compound  theory  remark  formation energy w.r.t. CH$_4$(g) + H$_2$O(g) + H$_2$(g) [eV]
CH$_3$O on Ir(211)  optB88-vdW//rev-vdW-DF2  the same calculation in rev-vdW-DF2 missed its lab check  0.18